Calculations on W3NbCN3 (space group Cm) (+3% biaxial (001) strain at constant perpendicular cell length) with MACE-MPA-0 (machine-learned potential) yield an energy relative to the unstrained structure of 44.12 meV atom⁻¹ and a mean in-plane normal stress in the tension-positive convention of 20.84 GPa.
Calculations on high quartz (SiO2) ((0001) in-plane biaxial strain of +3%) with PET-OMat-S (machine-learned potential) yield an energy relative to the unstrained structure of 11.40 meV atom⁻¹ and a mean in-plane normal stress in the tension-positive convention of 4.250 GPa.